YScAg (space group I4mm) was studied in DFT-r2SCAN, where its density of states at the Fermi energy equals 0.72 per eV per atom. Within r2SCAN shifted to the HSE06 gap, Ag₄ZnF₆ (space group P4/mnc) is found to have an ordinary index n_o at 589 nm (E ⊥ c) of 1.82 and a refractive index along the c axis at 589 nm of 1.79. Within DFT-r2SCAN, PdPtB (space group P2/m) is found to have a mean Bader charge on palladium atoms of 0.00 e, a mean Bader charge on platinum atoms of -0.34 e and a mean Bader charge on boron atoms of 0.33 e. Within r2SCAN+U, NiCo₃F₈ (space group P1) is found to have an antiferromagnetic transition temperature of 24 K, a T_ord (mean field) of 87 K, a Weiss constant θ of -87 K, a spin wave (SW) bandwidth W_SW of 21 meV, a highest magnon speed of 5.0 km s⁻¹ and a slowest magnon speed of 0.35 km s⁻¹.